CSi in #187 / DFT (r2SCAN) (remark: doubtful: it includes the strain energy of another functional's geometry) / total-energy difference E − E_P63mc 1463 meV per atom